| compound | system | method | remark | EB(C 1s) (adsorbate-free surface E_vac = 0, calibrated to one experimental line) [eV] |
|---|---|---|---|---|
| α-cristobalite SiO₂(101) slab terminated by 2.4 Me3SiO and 2.4 OH groups per nm² of surface | C atom (in C7H6O; bonded to H and 2 C; one of 5 alike) of reacted benzaldehyde (turned into C8H9O (with CH3 from the slab, on Si)), adsorbed at an areal density of 0.61/nm² | HSE06 ΔSCF on r2SCAN+rVV10 geometries | its lab check passed, but had no case like this; one of several forms of this termination; other products may be lower | 289.13 |